With DFT-r2SCAN, we obtain for the (1 0 1) facet of tetragonal ZrCd [P4/nmm, #129] (8.7-Å-thick slab) a surface energy σ of 1.41 J/m².
Calculations on orthorhombic SrPdIn<sub>2</sub>Ga<sub>2</sub> [Cmc2<sub>1</sub>, #36] with DFT-HSE06 yield an atomic volume of 22.5 Å3/atom.
With DFT-r2SCAN, we obtain for a 2D sheet of monoclinic NbCr<sub>2</sub>Se<sub>6</sub> [C2/m, #12] (N = 2 layers) a near-Fermi-level density of states (DOS, window half-width ≈ 0.2 eV) of 0.356 states/eV per atom, a spin polarisation near the Fermi level of 49.86 % and a highest spin magnetic moment among all atomic sites of 2.841 μ_B.
With DFT-PBEsol, we obtain for Sr substituting for Cs (site 2 of 3) in Cs3KS2 [P-4m2] (1 in 12) a substitution energy of 0.26 eV.
Calculations on an iridium dopant on a lead site in tetragonal PbTiO<sub>3</sub> (1-in-8 replacement) with PET-OMat-S (machine-learned potential) (remark: doubtful: it relaxed to a cell whose proportions differ from the given one's by over 8%) yield a substitution energy of 3.40 eV.
With DFT-r2SCAN, we obtain for the (0 0 1) facet of cubic YPo [Fm-3m, #225] (15.6-Å-thick slab) a surface energy σ of 0.12 J/m².
Calculations on the (1 1 0) facet of cubic LiNi<sub>2</sub>Si [Fm-3m, #225] (5.8-Å-thick slab) with DFT-r2SCAN yield a near-Fermi-level density of states (DOS, window half-width ≈ 0.2 eV) of 0.499 states/eV per atom.
Calculations on the (100) surface of Na2TlNbO4 [I-42m] (8.8 Å film) with DFT-r2SCAN (remark: doubtful: it includes the strain energy of another functional's geometry) yield a surface energy σ of 0.57 J/m².
Calculations on a (010) film of AgOF (about 10 Å thick (on the ordered crystal's own axes)) with DFT-PBEsol yield a lattice parameter along the a axis of 4.848 Å, a unit cell dimension b of 7.540 Å and a mean nearest-neighbour (NN) spacing of 1.877 Å.
With PBEsol+SOC, we obtain for triclinic Zr<sub>6</sub>RuS [P-1, #2] a near-Fermi-level density of states (DOS, window half-width ≈ 0.4 eV) of 0.782 states/eV per atom.
With DFT-HSE06, we obtain for a neutral Li interstitial in Cd2HfSnO6 [R3] (30-atom cell) a calculated maximum gap around the Fermi energy of 3.185 eV and a calculated HOMO-LUMO energy gap ΔE<sub>HL</sub> of 0.000 eV.
Calculations on a vanadium dopant on a niobium site in orthorhombic NbMoB<sub>2</sub> [Amm2, #38] (1-in-7 replacement) with DFT-PBEsol yield a near-Fermi-level density of states (DOS, window half-width ≈ 0.4 eV) of 0.387 states/eV per atom.
With LAK, we obtain for an yttrium dopant on a strontium site in cubic SrAg<sub>5</sub> [F-43m, #216] (1-in-4 replacement) a near-Fermi-level density of states (DOS, window half-width ≈ 0.4 eV) of 0.431 states/eV per atom.
With DFT-HSE06, we obtain for monoclinic InSnI<sub>3</sub> [C2/m, #12] a lattice parameter along the a axis of 15.53 Å, a unit cell dimension b of 4.618 Å, a unit-cell edge length c of 12.75 Å, a crystal density of 4.657 g/cm³, a mean nearest-neighbour (NN) spacing of 3.158 Å and a β (conventional cell) of 106.6 degrees.
With HISS, we obtain for tetragonal BeCu<sub>2</sub>SiSe<sub>4</sub> [I-42m, #121] a calculated maximum gap around the Fermi energy of 2.302 eV and a calculated HOMO-LUMO energy gap ΔE<sub>HL</sub> of 2.302 eV.
With r2SCAN+D3(BJ), we obtain for monoclinic BiInSb<sub>2</sub>Te<sub>6</sub> [Pm, #6] a formation energy from the elements of -0.23 eV atom⁻¹.